Computed values

Within optB88-vdW//r2SCAN+rVV10, the reaction [C6H5N]H* + SiH2(NEt2)2 → [C6H5N]SiH2(NEt2)* + HNEt2 (SiH2(NEt2)2 = bis(diethylamino)silane) at a full inhibitor layer of aniline (bound by aniline → C6H6N* + ½ H2; 2.6 per nm²) on clean Mo(110) (1.54 nm² supercell) (remark: not checked against measurements; an unconfirmed saddle) is found to have a transition-state energy (relative to the separated reactants) of 0.70 eV and an activation barrier (from the adsorbed state) of 1.62 eV.
Within optB88-vdW//r2SCAN+rVV10, the reaction O-H* + BCl3 → O-BCl2* + HCl on amorphous Si2N2O slab bearing NH2 (1.7 nm⁻²), OH (3.4 nm⁻²) and NH (3.4 nm⁻²) (1.18 nm² supercell) (remark: r2SCAN+rVV10 missed its lab check on barriers; a lower path may exist; a proton moves first, over the path's highest saddle; its edge-sharing tetrahedra may be unusually reactive; one patch of a glass that a learned potential made; the slab has a lower form) is found to have a transition-state energy (relative to the separated reactants, after a proton's move) of -1.35 eV and a transition-state energy of a proton's move on adsorption (relative to the separated reactants) of -0.91 eV.
The reaction Si-CH3 + H2 → Si-H + CH4 of one molecule with one Si-CH3 bond in a-SiC:H (42 at.% H, Si40C44H60) (at one 1.88 Å bond picked for a low transition state and for a low product, with the attacked Si bonded to 2 C and 2 Si, and the leaving C to 3 H and 1 Si at angles of 108°, 109° and 114° to the bond) was studied in r2SCAN+rVV10 (remark: barely checked against measurements; the glass is a bond-switching model; other bonds change too; probably about 0.2 eV too low, to judge by coupled cluster on molecules), where its transition-state energy (relative to the free gas and the empty glass) equals 2.58 eV and its activation barrier (from the molecule's lowest state beside the bond) equals 2.05 eV.
Within HSE06-D3(BJ)//r2SCAN+rVV10, the reaction O-[C4H12NSi]* + HfCpCl3 → O-Hf(C5H5)Cl2* + [C4H12NSi]Cl (HfCpCl3 = trichloro(cyclopentadienyl)hafnium) at a full inhibitor layer of bis(dimethylamino)dimethylsilane (bound by SiMe2(NMe2)2 + H* → SiC4H12N* + C2H7N; 2.1 per nm²), less one molecule per cell, on OH-terminated amorphous SiO2 (4.1 OH nm⁻²) (1.45 nm² supercell) (remark: not checked against measurements; one patch of a glass that a learned potential made; the reference layer relaxed to a lower form; the slab has a lower form) is found to have a transition-state energy (relative to the separated reactants) of 1.05 eV, an activation barrier (from the adsorbed state) of 1.90 eV, a reaction energy (from the separated reactants to the adsorbed products) of -0.03 eV and a reaction energy (from the separated reactants to the separated products) of 0.20 eV.
The reaction Ru(chd)(CO)3 → Ru(CO)3* + chd* (with further changes of bonds; Ru(chd)(CO)3 = tricarbonyl(1,3-cyclohexadiene)ruthenium) on bare C54 TiSi2(001) surface (1.57 nm² supercell) was studied in r2SCAN+rVV10 (remark: this method missed its lab check on barriers; a lower path may exist; other bonds change too; the slab has a lower form), where its transition-state energy (relative to the separated reactants) equals -2.49 eV.
The reaction [C2H5S]* + Mo(CO)6 → [C2H5S]Mo(CO)5* + CO at a full inhibitor layer of ethanethiol (bound by EtSH + OH* → C2H5S* + H2O; 4.5 per nm²) on OH-terminated amorphous Al2O3 (7.2 OH nm⁻²) (1.11 nm² supercell) was studied in rev-vdW-DF2//r2SCAN+rVV10 (remark: not checked against measurements; one patch of a glass that a learned potential made; the slab has a lower form), where its transition-state energy (relative to the separated reactants) equals 0.85 eV, its activation barrier (from the adsorbed state) equals 1.22 eV, its reaction energy (from the separated reactants to the adsorbed products) equals 0.42 eV and its reaction energy (from the separated reactants to the separated products) equals 0.42 eV.
Within r2SCAN+rVV10, the reaction Ru(acac)2(CO)2 → Ru(acac)2(CO)* + CO* (Ru(acac)2(CO)2 = bis(acetylacetonato)dicarbonylruthenium) at a full inhibitor layer of aniline (bound by aniline → C6H6N* + ½ H2; 1.9 per nm²) on clean Ru(0001) (1.57 nm² supercell) (remark: not checked against measurements) is found to have a transition-state energy (relative to the separated reactants) of -2.42 eV, an activation barrier (from the adsorbed state) of 0.20 eV, a shift of the transition-state energy by the inhibitor (inhibited less uninhibited surface, each at its best site) of 1.40 eV and a reaction energy (from the separated reactants to the adsorbed products) of -2.65 eV.
The reaction [C2H3O2]* + Hf(MeCp)2Me(OMe) → Me* + [C2H3O2]Hf(MeCp)2(OMe) (Hf(MeCp)2Me(OMe) = methoxo(methyl)bis(methylcyclopentadienyl)hafnium) at a full inhibitor layer of acetic acid (bound by AcOH + NH2* → C2H3O2* + NH3; 4.3 per nm²), less one molecule per cell, on amorphous Si3N4 surface with 4.3 NH2 nm⁻² and 4.3 NH nm⁻² (1.16 nm² supercell) was studied in optB88-vdW//r2SCAN+rVV10 (remark: not checked against measurements; an unconfirmed saddle; its edge-sharing tetrahedra may be unusually reactive; one patch of a glass that a learned potential made; the slab has a lower form), where its transition-state energy (relative to the separated reactants) equals 0.97 eV and its activation barrier (from the adsorbed state) equals 2.31 eV.
The reaction Si2H6 → SiH2(SiH3)* + H* (opening one of the surface's Si-Ge bonds) on Si0.5Ge0.5(100)-(2×1) with the dangling bond of each dimer atom saturated by one Cl (1.22 nm² supercell) was studied in rev-vdW-DF2//r2SCAN+rVV10 (remark: r2SCAN+rVV10 missed its lab check on barriers; a lower path may exist; one random arrangement of the alloy), where its transition-state energy (relative to the separated reactants) equals 1.52 eV.
Within rev-vdW-DF2 on r2SCAN+rVV10 geometries, the reaction Si-O + HCl → Si-Cl + H-O of one molecule with one Si-O bond in organosilica glass (SiCOH) with Si:CH3 = 3:2 (model composition Si27C18O45H54) (single site chosen for a low-energy transition state: bond length 1.63 Å, Si under attack with 3 O and 1 C neighbors, departing O with 2 Si neighbors and a bond angle of 140°) (remark: barely checked against measurements; the glass is a bond-switching model; probably about 0.2 eV too low, to judge by coupled cluster on molecules) is found to have a transition-state energy (relative to the free gas and the empty glass) of 0.78 eV and an activation barrier (from the molecule's lowest state beside the bond) of 1.11 eV.
Within r2SCAN+rVV10, the reaction Si-H* + MoO2Cl2 → Si-Cl* + MoHO2Cl at a full inhibitor layer of butylphosphonic acid (bound by BuPO3H2 + H* → PC4H10O3* + H2; 5.1 per nm²) on H-terminated Si(100)-(2×1), one H per surface dimer atom (1.18 nm² supercell) (remark: not checked against measurements; a higher saddle may lie on the way; from a constrained structure, not a true saddle; the true top may be higher) is found to have a transition-state energy (relative to the separated reactants) of 2.11 eV, an activation barrier (from the adsorbed state) of 2.46 eV and a shift of the transition-state energy by the inhibitor (inhibited less uninhibited surface, each at its best site) of 1.54 eV.
The reaction [C4H7O]* + Ru(tmm)(CO)3 → [C4H7O]Ru(tmm)(CO)2* + CO (Ru(tmm)(CO)3 = tricarbonyl(trimethylenemethane)ruthenium) at a full inhibitor layer of butanal (bound by butanal → C4H7O* + ½ H2; 5.6 per nm²) on bare TiN(100) surface (1.78 nm² supercell) was studied in r2SCAN+rVV10 (remark: not checked against measurements; an unconfirmed saddle), where its transition-state energy (relative to the separated reactants) equals 2.42 eV.
The reaction [C4H9S]* + MoO2Cl2 → Cl* + [C4H9S]MoO2Cl at a full inhibitor layer of butanethiol (bound by BuSH → C4H9S* + H*; 0.8 per nm²) on clean a-HfO2 surface (1.19 nm² supercell) was studied in r2SCAN+rVV10 (remark: not checked against measurements; an unconfirmed saddle; one patch of a glass that a learned potential made), where its transition-state energy (relative to the separated reactants) equals -1.17 eV and its activation barrier (from the adsorbed state) equals 1.35 eV.
Within r2SCAN on r2SCAN+rVV10 geometries, the reaction B-O + H2 → B-H + H-O of one molecule with one B-O bond in Si28B6P4O75 glass (a borophosphosilicate with Si, B and P in the atomic proportions 14:3:2) (attack on B with 3 O ligands, at one bond of length 1.37 Å selected for a low TS, leaving O attached to 1 B and 1 Si at 129° relative to the bond) (remark: barely checked against measurements; the glass is a bond-switching model; probably about 0.2 eV too low, to judge by coupled cluster on molecules; the highest of 2 saddles) is found to have a transition-state energy (relative to the free gas and the empty glass) of 1.84 eV and an activation barrier (from the molecule's lowest state beside the bond) of 1.37 eV.
The reaction [C6H6N]* + HfCp2Cl2 → Cl* + [C6H6N]Hf(C5H5)2Cl (HfCp2Cl2 = dichlorobis(cyclopentadienyl)hafnium) at a full inhibitor layer of aniline (bound by aniline → C6H6N* + ½ H2; 5.4 per nm²) on clean Cu(111) (1.48 nm² supercell) was studied in r2SCAN+rVV10 (remark: not checked against measurements; a higher saddle may lie on the way; a surface atom is drawn up, over an unknown barrier; an inhibitor lifts off the surface, over an unknown barrier; an unconfirmed saddle), where its transition-state energy (relative to the separated reactants) equals 1.86 eV and its activation barrier (from the adsorbed state) equals 2.33 eV.
Within r2SCAN+rVV10, the reaction B-N + H2O → B-OH + H-N of one molecule with one B-N bond in a-SiBCN containing 8 at.% H (Si28B24N54C8H10 cell) (average of 3 typical bonds) (remark: barely checked against measurements; the glass is a bond-switching model; this glass's gap and easiest reactions may be those of defects; probably about 0.2 eV too low, to judge by coupled cluster on molecules; many such bonds gave no path; at some sites the attacked bond doesn't fully break) is found to have a transition-state energy (relative to the free gas and the empty glass) of 0.91 eV and an activation barrier (from the molecule's lowest state beside the bond) of 1.58 eV.
The reaction [C4H9S]* + Ru(tmm)(CO)3 → [C4H9S]Ru(tmm)(CO)2* + CO (Ru(tmm)(CO)3 = tricarbonyl(trimethylenemethane)ruthenium) at a full inhibitor layer of butanethiol (bound by BuSH + OH* → C4H9S* + H2O; 3.8 per nm²), less one molecule per cell, on disordered RuO2 layer on Ru(0001), with 3.8 OH per nm² (a model of ruthenium's native oxide) (1.57 nm² cell) was studied in rev-vdW-DF2//r2SCAN+rVV10 (remark: not checked against measurements; an unconfirmed saddle; its electronic state is in doubt; one patch of a glass that a learned potential made; the reference layer relaxed to a lower form), where its transition-state energy (relative to the separated reactants) equals 1.59 eV and its activation barrier (from the adsorbed state) equals 2.09 eV.
Within rev-vdW-DF2 on r2SCAN+rVV10 geometries, the reaction Ta-O + H2 → Ta-H + H-O of one molecule with one Ta-O bond in a-Ta2O5 (at a typical Ta–O–Ta linkage of 167°, breaking bond 2.02 Å, target Ta bonded to 6 O, leaving O to 2 Ta) (remark: barely checked against measurements; a learned potential made the glass; probably about 0.2 eV too low, to judge by coupled cluster on molecules; the search is unsure in glasses with a metal; reducing the cations instead may be far more favourable; the attacked bond doesn't fully break; a higher saddle may lie on the way) is found to have a transition-state energy (relative to the free gas and the empty glass) of 2.36 eV and an activation barrier (from the molecule's lowest state beside the bond) of 2.36 eV.
The reaction Si-N + NH3 → Si-NH2 + H-N of one molecule with one Si-N bond in amorphous Si36N22C28H54 (SiCN:H, [H] = 39 at.%) (local environment of one bond chosen for a low-lying saddle point: length 1.77 Å, target Si attached to 2 N and 2 C, departing N attached to 1 H and 2 Si at 116° and 118° relative to the bond) was studied in rev-vdW-DF2 on r2SCAN+rVV10 geometries (remark: barely checked against measurements; the glass is a bond-switching model; probably about 0.2 eV too low, to judge by coupled cluster on molecules), where its transition-state energy (relative to the free gas and the empty glass) equals 0.78 eV and its activation barrier (from the molecule's lowest state beside the bond) equals 1.23 eV.
The reaction O-H* + SiMe3(NMe2) → O-SiMe3* + HNMe2 (SiMe3(NMe2) = (dimethylamino)trimethylsilane) on OH-terminated wurtzite ZnO(0001) with a bridging hydroxyl density of 5.6 nm⁻² (1.08 nm² supercell) was studied in rev-vdW-DF2//r2SCAN+rVV10 (remark: r2SCAN+rVV10 missed its lab check on barriers; a lower path may exist; the polar slab has an unscreened field), where its transition-state energy (relative to the separated reactants) equals 0.18 eV.
The reaction HfCp2Cl2 → C10H9Cl2Hf* + H* (by C-H scission; HfCp2Cl2 = dichlorobis(cyclopentadienyl)hafnium) on clean Pt(111) (1.07 nm² supercell) was studied in optB88-vdW//r2SCAN+rVV10 (remark: r2SCAN+rVV10 missed its lab check on barriers; a lower path may exist; its electronic state is in doubt), where its transition-state energy (relative to the separated reactants) equals -0.71 eV.
Within r2SCAN+rVV10, the reaction O-H* + Hf(NMe2)4 → O-Hf(NMe2)3* + HNMe2 (Hf(NMe2)4 = tetrakis(dimethylamido)hafnium) at a full inhibitor layer of trimethoxy(propyl)silane (bound by Si(nPr)(OMe)3 + H* → SiC5H13O2* + CH4O; 2.3 per nm²), less one molecule per cell, on hydroxylated monoclinic ZrO2(-111), with 4.5 bridging OH per nm² (1.33 nm² cell) (remark: not checked against measurements) is found to have a transition-state energy (relative to the separated reactants) of -2.11 eV, an activation barrier (from the adsorbed state) of 0.26 eV, a shift of the transition-state energy by the inhibitor (inhibited less uninhibited surface, each at its best site) of 0.36 eV, a reaction energy (from the separated reactants to the adsorbed products) of -2.90 eV and a reaction energy (from the separated reactants to the separated products) of -2.93 eV.
Within rev-vdW-DF2 on r2SCAN+rVV10 geometries, the reaction Si-CH3 + H2 → Si-H + CH4 of one molecule with one Si-CH3 bond in Si30C10O55H30 supercell representing OSG (SiCOH) with 1 terminal methyl per 3 Si (minimum over the sampled bonds of this type) (remark: barely checked against measurements; the glass is a bond-switching model; probably about 0.2 eV too low, to judge by coupled cluster on molecules) is found to have a transition-state energy (relative to the free gas and the empty glass) of 2.75 eV.
Within r2SCAN+rVV10, the reaction HfCl4 → HfCl3* + Cl* at a full inhibitor layer of HCOOH (bound by HCOOH → CHO2* + ½ H2; 7.4 per nm²) on bare W(110) (1.48 nm² cell) (remark: not checked against measurements; the inhibitors move aside, over an unknown barrier) is found to have a transition-state energy (relative to the separated reactants) of -0.46 eV, an activation barrier (from the adsorbed state) of 1.18 eV, a shift of the transition-state energy by the inhibitor (inhibited less uninhibited surface, each at its best site) of 2.56 eV and a reaction energy (from the separated reactants to the adsorbed products) of -1.10 eV.
Within HSE06-D3(BJ)//r2SCAN+rVV10, the reaction O-H* + HfCl4 → O-HfCl3* + HCl at a full inhibitor layer of acetylacetone (enol) (bound by Hacac + OH* → C5H7O2* + H2O; 2.8 per nm²) on Cu2O(100) slab with 5.6 bridge-bonded OH per nm² (native Cu oxide model) (1.43 nm² supercell) (remark: not checked against measurements) is found to have a transition-state energy (relative to the separated reactants) of 0.55 eV, an activation barrier (from the adsorbed state) of 0.99 eV, a shift of the transition-state energy by the inhibitor (inhibited less uninhibited surface, each at its best site) of 1.48 eV, a reaction energy (from the separated reactants to the adsorbed products) of 0.47 eV and a reaction energy (from the separated reactants to the separated products) of -0.03 eV.
Within r2SCAN on r2SCAN+rVV10 geometries, the reaction C=C + H2O → C(OH)-CH of one molecule with one C=C bond in hydrogenated amorphous carbon (a-C:H) with 36% H (modelled as C96H54) (at one 1.35 Å bond picked for a low transition state, with the attacked C bonded to 3 C, and the double bond's other C to 3 C at angles of 109° and 115° to the bond) (remark: barely checked against measurements; the glass is a bond-switching model; probably about 0.2 eV too low, to judge by coupled cluster on molecules) is found to have a transition-state energy (relative to the free gas and the empty glass) of 1.88 eV and an activation barrier (from the molecule's lowest state beside the bond) of 1.89 eV.